formula, symmetry, functional, calculated band-gap energy [eV]
Ga3AsTe2Se, Cm, r2SCAN+rVV10, 0.1